We ran PBEsol on r2SCAN+rVV10 geometries on the 4-cation-layer unsupported (001) slab of anatase TiO2 (space group I41/amd) (pristine surface) (remark: not checked against measurements; these methods wrongly put other TiO2 phases below rutile) and found that its ΔE vs. bulk rutile (P42/mnm) is 426.0 meV per cation and its bulk transformation energy from rutile (P42/mnm) to the polymorph from which the slab was cut is -63.4 meV per cation. We ran DFT-PBEsol on (Er, Ta) co-doped anatase TiO2 (1 Er_Ti + 1 Ta_Ti in 8 f.u.) (minimum-energy configuration among those examined, no residual stress, sp. gr. P1, anatase parent-cell axes (a ≤ b), monodomain at constant strain and 0 K) (remark: the same calculation in r2SCAN+rVV10 missed its lab check; the cell is polar, so this may be a frozen ferroelectric's response) and found that its average static dielectric constant is 49.9, its total (electronic + ionic) dielectric constant along a is 60.7, its static dielectric tensor component εbb is 65.0 and its zero-frequency relative permittivity for E ∥ c is 23.9. We ran DFT (r2SCAN) on vacancy-mediated Ni diffusion in MoSi2 (moly disilicide) (space group No. 139) (substitutional on the Mo site, paired with V_Mo) and found that its q_Bader(Ni) at the transition state is -0.36 e, its local magnetic moment on Ni in the transition state is 0.0 μ_B, its defect relaxation volume in the saddle-point configuration is 5.7 Å³, its shortest Ni-Si interatomic distance at the saddle point is 2.35 Å and its shortest Ni-Mo interatomic distance at the saddle point is 2.87 Å. When one In atom on free-standing single-layer h-BN with a tetravacancy (one N and its three neighbours) where O replaces each of the 6 rim atoms (at the relaxed adatom position) is calculated with r2SCAN+rVV10 (remark: this method missed its lab check), the perpendicular distance from the mid-plane of the sheet is 2.24 Å.